formula & symmetry & system & theory & remark & result \\
\hline
the gas-phase dissociative electron attachment e⁻ + BH(CO) → BH⁻ + CO & - & - & CCSD(T)//ωB97X-D3(BJ) & not checked against measurements & thermochemical threshold at 0 K 1.49 eV \\
fluorinated rutile SnO2(110), with 4.7 terminal F and 4.7 bridging F per nm², after replacing 4.7 O per nm² by 2 F each & - & 1.29 nm² cell & r²SCAN+rVV10 & a rebuilt layer, which a real surface needn't reach; sensitive to the slab's thickness & mean Bader charge of added F bonded to 1 Sn -0.69 e; d(F-Sn), mean for added F bonded to 1 Sn 1.891 Å \\
the reaction MoOBr* → MoO* + Br* on Si-terminated Mo3Si(110) & - & - & rev-vdW-DF2 & this method missed its lab check & energy barrier for the surface reaction from the adsorbed initial state 0.61 eV \\
gaseous Mg(EtCp)2 & - & name: bis(ethylcyclopentadienyl)magnesium & ωB97X-D3(BJ) & - & shortest distance from the central magnesium atom to a ligand carbon atom 2.315 Å; maximum Mg–C distance (central atom to ligand) 2.334 Å; EtCp-Mg-EtCp angle 178 degrees \\
hexagonal gallium nitride & - & $\mathrm{V_{N}}$–$\mathrm{B_{Ga}}$ complex, charge +1, atom: N with 1 B at 1.53 Å and 3 Ga at 2.03 to 2.04 Å, 1.5 Å from the defect & r2SCAN & the vacancy's electrons may be shared out unevenly & ground-state partial charge on nitrogen from Bader analysis -1.83 e; N Bader charge variation ΔQ with respect to the perfect lattice -0.22 e \\
antipolar orthorhombic (Pbca) ZrO$_{2}$ doped with 6.25 cat.% Gd, charge-compensated by oxygen vacancies on 1.56% of the O sites & - & -3% biaxial strain relative to the polar phase's (001) plane, lowest-energy orientation for this phase, one Zr$_{30}$Gd$_{2}$O$_{63}$ SQS cell & HSE06 on r²SCAN+rVV10 geometries & not checked against measurements; 4f levels left out & HOMO energy relative to the polar Pca2_1 film, anion-aligned -0.21 eV; CBM position referenced to the CBM of the polar Pca21 film, using anion alignment -0.44 eV \\
one Cr atom on free-standing monolayer 1T-HfSe2 with two Se vacancies, one in each face and as close as they can be & - & - & RPBE on r²SCAN+rVV10 geometries & the same calculation in r2SCAN+rVV10 missed its lab check; the empty opening is metastable & E$_{b}$ at the lowest-energy site, relative to the free atom (positive = bound) 2.21 eV; energy of the transition state for crossing the sheet, with the free atom as zero -1.04 eV; lowest-energy-site energy with respect to an adatom on the pristine monolayer -0.32 eV; E$_{TS}$ for penetration vs. adatom on the pristine sheet 0.85 eV \\
reaction Cu(acac)2* → Cu(CH3C(O)CHC(CH2)O)(acac)* + H* on Al-terminated θ-CuAl2(001) precovered with 5.5 C2H5 per nm² & - & 1.83 nm² cell, acac: acetylacetonate & harmonic transition-state theory on optB88-vdW//rev-vdW-DF2 & the same calculation in rev-vdW-DF2 missed its lab check on clean surfaces' barriers; the surface itself rearranges; the layer rearranges into a higher form than its reference, and a lower one may exist; may be too fast, as any rise to the separated fragments isn't counted & log10(reaction probability per collision from the gas) at 300 °C, site blocking by the layer ignored -8.6 \\
molybdenum & No. 229 & [010]-oriented step edge on the (100) face, vicinal (501), 7.8 Å terraces, step height 1 ML, no reconstruction, Mo site with CN = 8 for r$_{cut}$ = 3.25 Å & PBEsol & - & outward displacement from the bulk position normal to the vicinal surface -0.21 Å; average bond length change relative to bulk -3.2 %; occupied d-band center relative to the Fermi level -2.09 eV \\
TiN(001)–amorphous Ta$_{2}$O$_{5}$–TiN(001) junction with O added at an areal density of 5.2 nm⁻² & - & Ta atom (bonded to 6 O at 1.90 to 2.15 Å and 1 N at 2.81 Å; 2.7 Å into the amorphous Ta2O5 from the electrode's outer plane) in a stack & r2SCAN & one small model of the interface & Bader atomic charge Q$_{B}$(Ta) in the electronic ground state 2.98 e; occupancy gain of the atom carrying the core hole (states within about ±1 eV of E$_{F}$) 0.31 \\
B1 magnesium oxide & - & $\mathrm{Li_{Mg}}$ center & r²SCAN with HSE06 band edges + a polaron self-interaction correction & such peaks were too low in GaN; this method missed its lab check on levels & luminescence band maximum for radiative capture of an electron by the defect with charge 0 4.18 eV \\
amorphous SiO2 with 4.1 OH per nm² & - & tricarbonyl(1,3-cyclohexadiene)ruthenium adsorbed on a full inhibitor layer of acetic acid (bound by AcOH + OH* → C2H3O2* + H2O; 3.4 per nm²), 1.45 nm² cell & transition-state theory on rev-vdW-DF2//r²SCAN+rVV10 & not checked against measurements; one patch of a glass that a learned potential made; the slab has a lower form; with estimated vibrations & log10 of the molecular desorption rate constant in s⁻¹ at 150 °C 11.9 \\
isolated neutral P–Xe atom pair & - & lowest-energy electronic solution found & scalar-relativistic r²SCAN & - & E(HOMO) at a distance of 0.25 Å -2.81 eV; E(HOMO) at a distance of 0.3 Å -3.41 eV; E(HOMO) at a distance of 0.35 Å -2.62 eV; E(HOMO) at a distance of 0.4 Å -1.93 eV; E(HOMO) at a distance of 0.45 Å -2.14 eV; E(HOMO) at a distance of 0.5 Å -3.15 eV \\
Ta(NH$_{2}$)Cl$_{3}$* + HCl* formation from Ta(HCl)(NH$_{2}$)Cl$_{3}$* on the (10-11) plane of ε-TaN with a terminating N layer & - & - & RPBE//rev-vdW-DF2 & freeing the products takes more than this barrier; no saddle, and the path may rise further; a reactant or product has no intact minimum; the top lies below the separated reactants or products & top of the proposed energy profile, referenced to the adsorbed reactant -0.02 eV \\
the gas-phase ligand exchange HfF4 + AlCl3 → HfClF3 + AlCl2F & - & - & collision-limit rate theory on ωB97M-V//ωB97X-D3(BJ) & not checked against measurements; no saddle was found, and the real rate may be far lower; the pair may be trapped as a complex & log10 k$_{∞}$ at 100 °C (upper limit, k$_{∞}$ in cm³ molecule⁻¹ s⁻¹) -9.6; log10 k$_{∞}$ at 200 °C (upper limit, k$_{∞}$ in cm³ molecule⁻¹ s⁻¹) -9.6; log10 k$_{∞}$ at 300 °C (upper limit, k$_{∞}$ in cm³ molecule⁻¹ s⁻¹) -9.6; log10 k$_{∞}$ at 400 °C (upper limit, k$_{∞}$ in cm³ molecule⁻¹ s⁻¹) -9.5 \\
the reaction CCCHCCHO* + O* → CCCHCCO* + OH* on Cu(111) & - & - & harmonic transition-state theory on RPBE//rev-vdW-DF2 & - & log10 of the forward rate constant in site⁻¹ s⁻¹ at 200 °C and unit coverages 2.3; log10 of the forward rate constant in site⁻¹ s⁻¹ at 300 °C and unit coverages 4.4; log10 of the forward rate constant in site⁻¹ s⁻¹ at 400 °C and unit coverages 5.8; log10 of the reverse rate constant in s⁻¹ at 300 °C, per site at unit coverages 1.0 \\